First-principles data

orthorhombic SrGaBi (Pnma, no. 62)
functional: r2SCAN+rVV10
field gradient Vzz (Sr): 3.69 ×10²¹ V/m²
field gradient's asymmetry (Sr): 0.31
quadrupole coupling size (Sr): 27.2 MHz
highest NQR line (Sr): 4.50 MHz
field gradient Vzz (Ga): 6.17 ×10²¹ V/m²
field gradient's asymmetry (Ga): 0.66